formula	symmetry	theory	bulk elastic modulus [GPa]
IrIn₆Se₂S	P1	SevenNet-l3i5 (machine-learned potential)	29
NaAg₃ZrSe₄ (sodium silver zirconium selenide)	P4̄3m	r2SCAN	32
Pd₈In intermetallic	I4/mmm	PBEsol	191
IrCoCu₂Al₆ intermetallic	P3m1	SevenNet-l3i5 (machine-learned potential)	126
Y₂ScGe₂ (yttrium scandium germanide)	P4/mbm	SevenNet-0 (machine-learned potential)	73
In₂GaPSb₂	P3m1	PBEsol	51
D019 WIr₃	-	PBEsol	387
CrIr₂Ru₃ intermetallic	Amm2	MACE-MPA-0 (machine-learned potential)	345